Computed values

At the HSE06 on r2SCAN geometries level, an In atom (bonded to 6 O at 2.15 to 2.32 Å) in amorphous multicomponent oxide with In, Ga and Zn cations in a mole ratio of 10:1:1 (pristine structure from quench run 3) (remark: such values missed their lab check, which had only other elements; a learned potential made the glass) shows a nuclear quadrupole interaction constant C_Q(¹¹⁵In) of 85 MHz. At the r2SCAN+rVV10 level, substitutional Nb–S vacancy complex, with Nb at the W site, in freestanding monolayer 2H-WS2 shows an equilibrium charge state at midgap of -1 e. According to rev-vdW-DF2, the reaction MoF5* + AlH3* → AlH3F* + MoF4* on Mo(110) (remark: this method missed its lab check; a reactant or product has no intact minimum; further bonds break past the saddle) has a barrier height from the separately adsorbed reactants of 0.77 eV. According to r2SCAN-D4/SMD//B3LYP-D4, the SiON wet-etch step in which OH⁻ cleaves the Si-O bond of the model cluster SiF3-OSi(NH2)3 in water (3 extra explicit H2O, [etchant] = 1 M, associative pathway) (remark: this method missed its lab check) has a free energy of the product complex with respect to the isolated reactants at 25 °C of -61.9 kJ mol⁻¹. According to scalar-relativistic r2SCAN, a pair of neutral Mn and Ir atoms in vacuum (lowest-lying state found, rV(r)/(Z_1Z_2) in atomic units) (remark: not checked against measurements) has an interatomic screening function at 0.3 Å separation of 0.114, an interatomic screening function at 0.35 Å separation of 0.0886, an interatomic screening function at 0.4 Å separation of 0.0686, an interatomic screening function at 0.45 Å separation of 0.0539, an interatomic screening function at 0.5 Å separation of 0.0431 and an interatomic screening function at 0.6 Å separation of 0.0280. According to DFT-LDA, zinc blende AlN doped with 29.2% Sc on the cation sites (fully relaxed, single Al34Sc14N48 SQS) (remark: not checked against measurements) has a total energy relative to the wurtzite structure of 103.6 meV per formula unit. According to RPBE//rev-vdW-DF2, the elementary step SiHBr2* + * → SiHBr* + Br* on NbSi2(10-12) with Si termination (remark: not checked against measurements) has an energy of reaction with all species adsorbed separately of -0.67 eV. At the transition-state theory on ωB97M-V//PBE0-D3(BJ) with Lindemann falloff level, the gas-phase reaction AlH2(CH3) → AlH + CH4 (remark: this method missed its lab check on main-group rates) shows a lg(k/s⁻¹) at 300 °C in 100 Pa of N2 of -15.4. According to HSE06 (partly with r2SCAN force constants) + T-matrix and Boltzmann transport, a zinc interstitial defect (Zn_i) in zinc-blende gallium arsenide (defects of charge +2, ignoring scattering from mobile carriers) (remark: the same calculation in r2SCAN missed its lab check on dopants that give free carriers; the defect's scattering is probably a little low) has a concentration of defects at which the phonon thermal conductivity at 300 K falls by 10% of 9.1e+18 per cm³ and a concentration of defects at which the phonon thermal conductivity at 300 K falls by 50% of 1.5e+20 per cm³. At the scalar-relativistic ωB97M-V level, a pair of neutral Cd and Bi atoms in vacuum (lowest state found, impact parameter b = 0, vs. E_cm) (remark: not checked against measurements) shows a distance of closest approach r_0 at E = 300 eV of 1.035 angstrom, a distance of closest approach r_0 at E = 1000 eV of 0.773 angstrom and a distance of closest approach r_0 at E = 3000 eV of 0.568 angstrom. At the ωB97M-V//ωB97X-D3(BJ) level, gaseous InMe2(CF3) (name: dimethyl(trifluoromethyl)indium) (remark: not checked against measurements) shows a first vertical ionization energy of 9.83 eV, an adiabatic ionisation energy of 8.53 eV, a vertical EA of 0.07 eV, an electron affinity E(optimized neutral) − E(optimized anion) of 0.93 eV and a vertical photodetachment energy of the anion of 1.80 eV. According to DD-PBE0, O-site vacancy in amorphous quaternary In–Ga–Zn–O, In:Ga:Zn = 4:1:1 (model 2 (174 atoms/cell), Fermi level at E_C, reservoir ½O2) (remark: a learned potential made the glass; not checked against measurements) has a formation energy of the most favorable site in the 0 charge state of 2.39 eV. According to ωB97M-V//r2SCAN+rVV10, the reaction OH* + FC6H4NH2 → C6H5FN* + H2O on amorphous HfO2 with 6.7 OH per 100 Å² of surface (1.19 nm² supercell) (remark: r2SCAN+rVV10 missed its lab check on barriers; a lower path may exist; one patch of a glass that a learned potential made) has an activation energy E_a referenced to the adsorbed state of 1.16 eV and an apparent barrier (transition state vs. separated reactants) of -0.35 eV. According to r2SCAN on r2SCAN+rVV10 geometries, a surface W atom (bonded to H and 10 W; level with the adsorbate-free surface's top heavy atom; one of 4 alike) beside the adsorbed product of the step H2 → H* + H* (H2 dissociates at a bond to H) on bare W(110) slab (adsorbed at a surface density of 0.88 × 10¹⁴ per cm²) (remark: the product may have lower forms) has a W Bader charge (ground state) of 0.07 e and a Bader charge of W with the core hole (hole charge included) of -0.50 e. At the DFT (r2SCAN) level, a tantalum interstitial defect (Ta_i) in rhombohedral indium gallium zinc oxide (R3m) (remark: the spin is unsure; a lower state may be missing; the guest may have taken a host atom's site) shows a no. of unpaired electrons for defect charge +5 of 0.0. According to DD-PBE0, a-In-Ga-Zn-O (In:Ga:Zn = 1:1:2) containing an H_i defect (avg. over sites) (remark: a learned potential made the glass; not checked against measurements; some of its traps are shallow in r2SCAN, and may ionise in a larger cell) has a (+/−) defect level below the bottom of the conduction band of -0.24 eV and a +1/-1 defect level depth below the conduction band edge (positive = below E_C), after any hop to a lower-energy site in each charge state of -0.27 eV. According to LC-ωPBE-D3(BJ)/SMD//B3LYP-D4, aqueous-phase scission of the silicon–germanium bond in Si(GeH3)(OH)2-GeH3 (a molecular model for SiGe) by the OH⁻ ion (3 extra explicit H2O, [etchant] = 1 M, associative pathway) (remark: this method missed its lab check) has a Gibbs free energy of association of the separated reactants into the reactant complex at 25 °C of -4.2 kJ mol⁻¹, a first transition-state free energy referenced to the reactants at infinite separation (silicon–oxygen bond formation, 25 °C) of 48.3 kJ mol⁻¹, a ΔG(INT1, adduct) at 25 °C relative to separated reactants of 14.7 kJ mol⁻¹, a Gibbs energy of the 2nd intermediate with respect to the infinitely separated reactants at 25 °C (bond ruptured, new group attached to the centre) of -21.1 kJ mol⁻¹, a Gibbs free energy of TS3 (H transfer) relative to the separated reactants at 25 °C of -10.1 kJ mol⁻¹ and a free energy of the product complex with respect to the isolated reactants at 25 °C of -99.1 kJ mol⁻¹. According to scalar-relativistic MP2, a pair of neutral N and Ba atoms in vacuum (lowest state found, impact parameter b = 0, vs. E_cm) (remark: not checked against measurements) has a distance of closest approach r_0 at E = 1000 eV of 0.4604 angstrom. According to transition-state theory on rev-vdW-DF2//r2SCAN+rVV10, bis(2,4-dimethylpentadienyl)ruthenium adsorbed on β-Si3N4(0001) with 6.0 OH/nm² and 6.0 NH/nm² (1.50 nm² supercell) (remark: not checked against measurements; the slab has a lower form) has a molecular desorption activation energy from the local Arrhenius slope at 250 °C of 0.64 eV, a common logarithm of k_des in s⁻¹ for the molecularly adsorbed species leaving intact at 150 °C of 10.1, a common logarithm of k_des in s⁻¹ for the molecularly adsorbed species leaving intact at 250 °C of 11.6 and a common logarithm of k_des in s⁻¹ for the molecularly adsorbed species leaving intact at 350 °C of 12.5. At the r2SCAN (VASP) level, Be on Ga's site at the intrinsic stacking fault on (111) in GaP (F-43m) (charge -1) (remark: not checked against measurements; uncertain by about 0.005 eV from the potential step across the fault) shows a dopant segregation energy at the site closest to the fault plane, taken from the side of the polar fault with the lower dopant energy, negative values meaning segregation is favored of 0.043 eV and a dopant segregation energy at the most favorable site near the fault, taken from the side of the polar fault with the lower dopant energy, negative values meaning segregation is favored of 0.005 eV. At the r2SCAN+rVV10 level, the reaction BuNH2 → C4H10N* + H* (by N-H scission; BuNH2 = butylamine) on Ru(0001) (clean surface) (1.01 nm² supercell) (remark: this method missed its lab check on barriers) shows an activation energy E_a referenced to the adsorbed state of 1.24 eV and an apparent barrier (transition state vs. separated reactants) of -0.60 eV. At the DFT (r2SCAN) level, Cl on O's site next to Ge on Al's site in α-Al2O3 (R-3c) (charge 0) (remark: such values missed their lab check) shows an initial-state O 1s core-level binding-energy shift relative to the perfect crystal, averaged over 2 atoms 3.4 Å from the defect center of 0.03 eV, an initial-state O 1s core-level binding-energy shift relative to the perfect crystal, averaged over 2 atoms 3.7 Å from the defect center of 0.11 eV, an O 1s XPS binding energy shift from the pristine host (initial-state approximation, one atom 4.0 Å away from the defect center) of 0.13 eV, an O 1s XPS binding energy shift from the pristine host (initial-state approximation, one atom 4.3 Å away from the defect center) of -0.30 eV, an O 1s XPS binding energy shift from the pristine host (initial-state approximation, one atom 4.8 Å away from the defect center) of 0.31 eV and an O 1s XPS binding energy shift from the pristine host (initial-state approximation, one atom 5.0 Å away from the defect center) of -0.30 eV. At the ωB97X-D3(BJ) level, gaseous BMeCl2 (name: dichloro(methyl)borane) shows a vibrational zero-point energy of 1.179 eV, an ω_min (harmonic) of 37 1/cm and a highest vibrational frequency in the harmonic approximation of 3169 1/cm. At the DFT (r2SCAN) level, non-crystalline In-Ga-Zn oxide with In, Ga and Zn in a 1:4:1 molar ratio (remark: a learned potential made the glass) shows a share of linked metal-oxygen polyhedra that share a corner of 85 %, a share of linked metal-oxygen polyhedra that share an edge of 15 % and a share of linked metal-oxygen polyhedra that share a face of 0 %.